Calculated properties

| formula | system | functional | remark | ¹⁷O quadrupolar coupling constant C_Q [MHz] |
|---|---|---|---|---|
| amorphous 3:1:2 indium-gallium-zinc oxide | O atom (bonded to 3 In and 1 Zn; 2.90 Å from the defect) at interstitial H (charge -1; as a hydroxyl; nearest metals Zn at 2.4 Å, Zn at 2.4 Å, Zn at 2.6 Å, In at 2.6 Å and In at 2.7 Å) | LAK on r²SCAN geometries | such values missed their lab check; a learned potential made the glass; it may ionize in a larger cell; metals trap two of the electrons, and in HSE06 such forms are almost never as stable as charge +1 | -0.73 |